Calculated properties

tetragonal ZrRh₅P in P4/mmm by r²SCAN -> wavelength (dip in reflectance) 560 nm, reflectance (dip in reflectance) 50 %
Na2BiCuF8 in P-1 by r2SCAN+U -> largest spin moment within a sphere 0.75 μB
MgFe5 in F-43m by r²SCAN -> colour CIELAB (L*) 79, colour CIELAB (a*) -1, colour CIELAB (b*) 1, colour CIELAB (C*) 1
rhombohedral Cs₂BaOs₃O₁₂ in R3̄m, Os-189 Mossbauer data by r²SCAN -> isomer shift against a source of ¹⁸⁹Ir (Os) -1.33 mm/s
rhombohedral Sc₂AlMoO₆ in R3 by r2SCAN+U -> largest spin moment within a sphere 1.69 μB
hexagonal CrFeB in P6̄2m by r²SCAN -> nearest neighbours (Fe–B) 2.05 Å, nearest neighbours (Cr–B) 2.26 Å
triclinic C₁₆H₆F₁₀N₂ in P1̄ by r2SCAN+rVV10 -> electron mass (at 12° from [110]) 4.6 m_e, electron mass (at 23° from a) 22 m_e
rhombohedral Ca₃Rh₂Zn in R3̄c by r²SCAN -> field gradient Vzz (Zn) -9.85 ×10²¹ V/m², field gradient's asymmetry (Zn) 0.00, quadrupole coupling size (Zn) 29.1 MHz, highest NQR line (Zn) 8.72 MHz
monoclinic CaAu₂BiSb in P2₁/m by r2SCAN+rVV10 -> formation energy -0.5 eV/atom
monoclinic Ca₂Cu₂Au in C2/m by r²SCAN -> width of hyperbolic range 0.00 eV, mean interband ε2 from 800 to 2500 nm 35
cubic La₂₁Co₈Sn₇C₁₂ in Fm3̄m by r²SCAN -> electrons per atom (filled shells, La 5d) 2.0, band centre from the Fermi level (filled shells, La 5d) -2.07 eV, electrons per atom (filled shells, La 4f) 0.2, band centre from the Fermi level (filled shells, La 4f) -1.62 eV, electrons per atom (filled shells, Co 3d) 7.7, band centre from the Fermi level (filled shells, Co 3d) -2.39 eV
monoclinic TiVTe₄ in C2/m by r2SCAN+rVV10 -> mean Bader basin volume (Ti) 10.8 Å³, mean Bader basin volume (V) 11.7 Å³, mean Bader basin volume (Te) 34.3 Å³
TiCrRhGa in F-43m by r²SCAN -> states at the Fermi level 0.77 per eV per atom
rhombohedral Tl₂PbTe₂ in R3̄m by r2SCAN+rVV10 -> electron density of states mass 1.1 m_e, effective density of conduction states at 300 K 2.8e+19 per cm³, distance to the next conduction band 0.39 eV, hole mass 0.14 m_e, hole density of states mass 0.17 m_e, effective density of valence states at 300 K 1.8e+18 per cm³
monoclinic Ac₂MgCrO₆ in P2₁/c by HSE -> sizes of the largest moments within atomic spheres (Cr) 1.67 μB
monoclinic BaU₂B₂O₁₀ in C2/m by r²SCAN -> mean Bader basin volume (Ba) 25.9 Å³, mean Bader basin volume (U) 14.5 Å³, mean Bader basin volume (B) 1.7 Å³, mean Bader basin volume (O) 17.5 Å³